Calculated properties

rev-vdW-DF2//r2SCAN+rVV10 gives bis(cyclopentadienyl)nickel adsorbed on a full inhibitor layer of aniline (bound by aniline → C6H6N* + ½ H2; 1.9 per nm²) on clean Ru(0001) (1.57 nm² cell) (remark: not checked against measurements) an E_ads of the molecule (negative = bound) of -0.75 eV. optB88-vdW//r2SCAN+rVV10 predicts that the reaction Cl* + RuO4 → RuO4Cl* (bound by one of its O in the place of that Cl) on chlorinated (-111) surface of monoclinic HfO2 with terminal and bridging Cl coverages of 2.3 and 6.9 nm⁻², respectively (1.31 nm² cell) (remark: r2SCAN+rVV10 missed its lab check on barriers; includes the strain of a crowded layer) has an E_a from the adsorbed state of 1.11 eV and a transition-state energy relative to the separated reactants of 0.72 eV. r2SCAN+rVV10 predicts that the reaction Ru(tmm)(CO)3 → Ru(tmm)(CO)2* + CO (Ru(tmm)(CO)3 = tricarbonyl(trimethylenemethane)ruthenium) on (101) face of α-cristobalite (SiO2) bearing 4.9 NH2 groups per square nanometer (1.63 nm² cell) (remark: the slab has a lower form; the surface is metastable, as it has a lower form) has a Bader charge on the reacting N atom in the transition state of -1.56 e, a Bader charge on the reacting Ru atom in the transition state of 0.89 e and a Bader charge on the reacting C atom in the transition state of 1.12 e. optB88-vdW//r2SCAN+rVV10 predicts that the reaction Hf(MeCp)2Me2 → C14H19Hf* + H* (by C-H scission; Hf(MeCp)2Me2 = dimethylbis(methylcyclopentadienyl)hafnium) at a full inhibitor layer of acetic acid (bound by AcOH → C2H3O2* + ½ H2; 7.4 per nm²) on clean W(110) (1.48 nm² cell) (remark: not checked against measurements; from a constrained structure, not a true saddle; the inhibitors move aside, over an unknown barrier) has a transition-state energy relative to the separated reactants of 4.48 eV and a shift of the transition-state energy by the inhibitor, inhibited less uninhibited surface, each at its best site of 6.14 eV.